Simulation summary

Within CCSD(T)//ωB97X-D3(BJ), gaseous [CuF]2 (name: copper monofluoride dimer) (remark: not checked against measurements; a large triples correction) is found to have an adiabatic ionization energy (AIE) of 8.43 eV.

gaseous tBu (name: tert-butyl radical) was studied in CCSD(T)//ωB97X-D3(BJ), where its adiabatic ionization energy (AIE) equals 6.80 eV.

Within ωB97M-V//ωB97X-D3(BJ), gaseous SbMe(NCO) (name: (isocyanato)(methyl)antimony) (remark: not checked against measurements) is found to have an adiabatic ionization energy (AIE) of 7.76 eV.

gaseous NbO2 (name: niobium dioxide) was studied in CCSD(T)//ωB97X-D3(BJ), where its adiabatic ionization energy (AIE) equals 7.79 eV.

gaseous CFCl2Br (name: bromodichlorofluoromethane) was studied in CCSD(T)//ωB97X-D3(BJ) (remark: not checked against measurements), where its IE_ad (cation made up of loosely associated fragments) equals 10.50 eV and its EA_adiab equals 1.19 eV.

gaseous Se(NH2)(OiPr) (name: amido(isopropoxo)selenium) was studied in ωB97M-V//ωB97X-D3(BJ) (remark: not checked against measurements; the ion is at best metastable), where its adiabatic ionization energy (AIE) equals 7.94 eV.

Within ωB97M-V//ωB97X-D3(BJ), gaseous CHF2Cl (name: chlorodifluoromethane) (remark: may be wrong, to judge by measurements) is found to have an adiabatic ionization energy (AIE) of 11.87 eV.

Within ωB97M-V//ωB97X-D3(BJ), gaseous HfCp (name: (cyclopentadienyl)hafnium) (remark: not checked against measurements; a ground state's spin is unsure; spin-contaminated) is found to have an adiabatic ionization energy (AIE) of 5.97 eV.